Simulation summary

amorphous Ga-Zn-O with Ga:Zn = 1:1, O atom (bonded to 2 Ga and 1 Zn; to 2 Ga and 2 Zn without the defect; 4.00 Å from the defect) at interstitial H (charge -1; as H on metal; nearest metals Zn at 1.6 Å, Zn at 1.7 Å, Ga at 2.8 Å, Ga at 3.3 Å and Zn at 3.4 Å) by HSE06 on r2SCAN geometries (remark: such values missed their lab check; a learned potential made the glass; usually not the lowest form at this charge; includes a lasting rearrangement of the glass) → C_Q (e²qQ/h) of ¹⁷O 5.82 MHz
amorphous In-Zn oxide (In:Zn = 1:1), O atom (bonded to 1 In and 2 Zn; 3.41 Å from the defect) at an O vacancy with one H 2.0 Å away (charge -1; as H on metal; the missing O was bonded to 1 In and 3 Zn; the metals nearest to the vacant site are In at 1.6 Å, Zn at 1.9 Å, Zn at 2.1 Å, Zn at 2.6 Å and Zn at 3.3 Å) by DFT-r2SCAN (remark: such values missed their lab check; a learned potential made the glass; it may ionize in a larger cell; metals trap two of the electrons, and in HSE06 such forms are almost never as stable as charge +1) → C_Q (e²qQ/h) of ¹⁷O 2.45 MHz, electric field gradient asymmetry parameter 0.11
amorphous In-Zn oxide (In:Zn = 2:1), O atom (bonded to 3 In and 1 Zn; 2.85 Å from the defect) at an O vacancy holding one H (charge +1; as H on metal; the missing O was bonded to 3 In and 1 Zn; nearest metals In at 2.0 Å, Zn at 2.2 Å, In at 2.2 Å, In at 2.7 Å and Zn at 3.3 Å) by HSE06 on r2SCAN geometries (remark: such values missed their lab check; a learned potential made the glass) → C_Q (e²qQ/h) of ¹⁷O -3.80 MHz
amorphous In-Ga-Zn oxide (In:Ga:Zn = 1:4:1), O atom (bonded to 1 In and 2 Ga; 3.49 Å from the defect) at an O vacancy holding one H (charge -1; as H on metal; the missing O was bonded to 2 Ga and 1 Zn; nearest metals Zn at 1.6 Å, Ga at 1.7 Å, Ga at 1.9 Å, Ga at 3.2 Å and Ga at 3.2 Å) by HSE06 on r2SCAN geometries (remark: such values missed their lab check; a learned potential made the glass; metals trap two of the electrons, and in HSE06 such forms are almost never as stable as charge +1) → C_Q (e²qQ/h) of ¹⁷O 4.41 MHz
amorphous In-Ga-Zn oxide (In:Ga:Zn = 3:1:1), O atom (bonded to 3 In and 1 Zn at 1.95 to 2.32 Å), defect-free, quenched sample 5 by r2SCAN with semicore states (remark: such values missed their lab check; a learned potential made the glass) → C_Q (e²qQ/h) of ¹⁷O 2.77 MHz
amorphous Ga-Zn-O with Ga:Zn = 5:1, O atom (bonded to 3 Ga at 1.86 to 1.94 Å), defect-free, quenched sample 5 by LAK on r2SCAN geometries (remark: such values missed their lab check; a learned potential made the glass) → C_Q (e²qQ/h) of ¹⁷O 4.92 MHz
amorphous In-Ga-O with In:Ga = 1:2, O atom (bonded to 3 Ga; 3.01 Å from the defect) at an O vacancy holding two H (charge +2; as one H on metal and a hydroxyl; the missing O was bonded to 2 In and 1 Ga; nearest metals Ga at 1.9 Å, In at 2.3 Å, In at 2.4 Å, In at 3.4 Å and Ga at 3.5 Å) by HSE06 on r2SCAN geometries (remark: such values missed their lab check; a learned potential made the glass; includes a lasting rearrangement of the glass) → C_Q (e²qQ/h) of ¹⁷O 5.00 MHz
amorphous In-Ga-O with In:Ga = 1:5, O atom (bonded to 3 Ga at 1.78 to 2.03 Å), defect-free, quenched sample 3 by LAK on r2SCAN geometries (remark: such values missed their lab check; a learned potential made the glass) → C_Q (e²qQ/h) of ¹⁷O 4.49 MHz
amorphous In-Ga-Zn oxide (In:Ga:Zn = 1:1:2), O atom (bonded to 2 In and 2 Zn; 2.04 Å from the defect) at an O vacancy with one H 4.3 Å away (charge -1; as H on metal; the missing O was bonded to 2 In and 2 Zn; the metals nearest to the vacant site are In at 1.7 Å, Zn at 1.9 Å, Zn at 2.0 Å, Zn at 2.6 Å and Zn at 3.3 Å) by LAK on r2SCAN geometries (remark: such values missed their lab check; a learned potential made the glass; it may ionize in a larger cell; metals trap two of the electrons, and in HSE06 such forms are almost never as stable as charge +1; includes a lasting rearrangement of the glass) → C_Q (e²qQ/h) of ¹⁷O 1.68 MHz
amorphous In-Ga-Zn-O (In:Ga:Zn = 2:1:3), O atom (bonded to 1 Ga and 3 Zn; 3.98 Å from the defect) at an O vacancy holding one H (charge +1; as H on metal; the missing O was bonded to 1 In, 1 Ga and 1 Zn; nearest metals Zn at 1.9 Å, In at 2.2 Å, In at 3.0 Å, Zn at 3.1 Å and Zn at 3.1 Å) by LAK on r2SCAN geometries (remark: such values missed their lab check; a learned potential made the glass; includes a lasting rearrangement of the glass) → C_Q (e²qQ/h) of ¹⁷O -2.73 MHz
amorphous In-Ga-O with In:Ga = 3:1, O atom (bonded to 3 In and 1 Ga at 2.00 to 2.26 Å), defect-free, quenched sample 5 by r2SCAN with semicore states (remark: such values missed their lab check; a learned potential made the glass) → C_Q (e²qQ/h) of ¹⁷O -0.84 MHz
amorphous In-Ga-Zn-O (In:Ga:Zn = 2:3:1), O atom (bonded to 2 In and 1 Ga; 3.11 Å from the defect) at interstitial H (charge +1; as a hydroxyl; nearest metals Ga at 2.6 Å, In at 2.7 Å, In at 2.7 Å, Zn at 3.2 Å and Ga at 3.2 Å) by HSE06 on r2SCAN geometries (remark: such values missed their lab check; a learned potential made the glass; includes a lasting rearrangement of the glass) → C_Q (e²qQ/h) of ¹⁷O 5.48 MHz
amorphous Ga-Zn-O with Ga:Zn = 1:5, O atom (bonded to 4 Zn; 3.08 Å from the defect) at interstitial H (charge -1; as H on metal; nearest metals Zn at 1.7 Å, Zn at 1.8 Å, Zn at 2.9 Å, Zn at 3.0 Å and Ga at 3.1 Å) by DFT-r2SCAN (remark: such values missed their lab check; a learned potential made the glass; usually not the lowest form at this charge) → C_Q (e²qQ/h) of ¹⁷O 2.54 MHz, electric field gradient asymmetry parameter 0.70
amorphous In-Ga-O with In:Ga = 1:1, O atom (bonded to 3 In and 1 Ga at 1.85 to 2.34 Å), defect-free, quenched sample 7 by r2SCAN with semicore states (remark: such values missed their lab check; a learned potential made the glass) → C_Q (e²qQ/h) of ¹⁷O -2.61 MHz
amorphous In-Zn-O with In:Zn = 1:2, O atom (bonded to 1 In and 3 Zn at 1.95 to 2.18 Å), defect-free, quenched sample 6 by r2SCAN with semicore states (remark: such values missed their lab check; a learned potential made the glass) → C_Q (e²qQ/h) of ¹⁷O -1.47 MHz
amorphous In-Ga-Zn oxide (In:Ga:Zn = 4:1:1), O atom (bonded to 1 In, 1 Ga and 2 Zn; 3.09 Å from the defect) at an O vacancy (charge 0; the missing O was bonded to 2 In, 1 Ga and 1 Zn; nearest metals Zn at 1.7 Å, Ga at 1.7 Å, In at 2.4 Å, In at 2.4 Å and Ga at 3.3 Å) by DFT-r2SCAN (remark: such values missed their lab check; a learned potential made the glass) → C_Q (e²qQ/h) of ¹⁷O 2.93 MHz, electric field gradient asymmetry parameter 0.72
amorphous In-Ga-Zn-O (In:Ga:Zn = 1:3:2), O atom (bonded to 2 In and 1 Ga; 2.75 Å from the defect) at an O vacancy (charge 0; the missing O was bonded to 1 In and 2 Ga; nearest metals Ga at 1.8 Å, In at 1.8 Å, Ga at 2.8 Å, Ga at 3.3 Å and Zn at 3.3 Å) by DFT-r2SCAN (remark: such values missed their lab check; a learned potential made the glass) → C_Q (e²qQ/h) of ¹⁷O 5.74 MHz, electric field gradient asymmetry parameter 0.44
amorphous In-Ga-Zn-O (In:Ga:Zn = 5:1:6), O atom (bonded to 2 In and 1 Zn; 3.57 Å from the defect) at an O vacancy (charge +2; the missing O was bonded to 1 In and 3 Zn; nearest metals Zn at 2.2 Å, In at 2.3 Å, Zn at 2.3 Å, Zn at 2.9 Å and Zn at 3.7 Å) by LAK on r2SCAN geometries (remark: such values missed their lab check; a learned potential made the glass; includes a lasting rearrangement of the glass) → C_Q (e²qQ/h) of ¹⁷O 3.82 MHz
amorphous InGaZnO$_{4}$ (a-InGaZnO$_{4}$), O atom (bonded to 1 Ga and 2 Zn; to 1 In, 1 Ga and 1 Zn without the defect; 2.12 Å from the defect) at an O vacancy (charge +2; the missing O was bonded to 1 In and 2 Zn; nearest metals Zn at 2.0 Å, In at 2.2 Å, Zn at 2.4 Å, Ga at 2.7 Å and Ga at 2.7 Å) by DFT-r2SCAN (remark: such values missed their lab check; a learned potential made the glass) → C_Q (e²qQ/h) of ¹⁷O 5.47 MHz, electric field gradient asymmetry parameter 0.55
amorphous In-Ga-Zn-O (In:Ga:Zn = 1:3:6), O atom (of a hydroxyl; neighbours Zn at 1.96 Å (which has 5 O), Ga at 2.07 Å (4 O), Zn at 2.09 Å (4 O); H at 0.995 Å; 1.0 Å from the defect) at interstitial H (charge -1; as a hydroxyl; nearest metals Zn at 2.4 Å, In at 2.6 Å, Ga at 2.6 Å, Ga at 2.6 Å and Zn at 2.7 Å) by DFT-r2SCAN (remark: such values missed their lab check; a learned potential made the glass; metals trap two of the electrons, and in HSE06 such forms are almost never as stable as charge +1) → C_Q (e²qQ/h) of ¹⁷O -3.55 MHz, electric field gradient asymmetry parameter 0.21
amorphous In-Ga-Zn oxide (In:Ga:Zn = 10:1:1), O atom (bonded to 3 In and 1 Zn; 3.31 Å from the defect) at an O vacancy (charge 0; the missing O was bonded to 4 In; nearest metals In at 1.7 Å, In at 2.0 Å, In at 2.5 Å, In at 2.9 Å and Zn at 3.7 Å) by LAK on r2SCAN geometries (remark: such values missed their lab check; a learned potential made the glass) → C_Q (e²qQ/h) of ¹⁷O -1.46 MHz
amorphous In-Ga-O with In:Ga = 2:1, O atom (bonded to 3 In and 1 Ga; 2.85 Å from the defect) at an O vacancy holding two H (charge +2; as one H on metal and a hydroxyl; the missing O was bonded to 1 In and 2 Ga; nearest metals Ga at 1.8 Å, Ga at 2.0 Å, In at 2.6 Å, In at 3.3 Å and In at 3.3 Å) by DFT-r2SCAN (remark: such values missed their lab check; a learned potential made the glass; includes a lasting rearrangement of the glass) → C_Q (e²qQ/h) of ¹⁷O 2.19 MHz, electric field gradient asymmetry parameter 0.39
amorphous In-Zn-O with In:Zn = 1:5, O atom (bonded to 1 In and 3 Zn at 1.93 to 2.43 Å), defect-free, quenched sample 4 by r2SCAN with semicore states (remark: such values missed their lab check; a learned potential made the glass) → C_Q (e²qQ/h) of ¹⁷O 2.56 MHz
amorphous In-Ga-Zn-O (In:Ga:Zn = 3:2:1), O atom (bonded to 3 In; 3.10 Å from the defect) at an O vacancy with one H 2.8 Å away (charge -1; as H on metal; the missing O was bonded to 4 In; the metals nearest to the vacant site are In at 1.7 Å, In at 2.0 Å, In at 2.2 Å, In at 2.4 Å and Ga at 3.4 Å) by DFT-r2SCAN (remark: such values missed their lab check; a learned potential made the glass; it may ionize in a larger cell; metals trap two of the electrons, and in HSE06 such forms are almost never as stable as charge +1; the sign means little, as η is near 1) → C_Q (e²qQ/h) of ¹⁷O 5.25 MHz, electric field gradient asymmetry parameter 0.98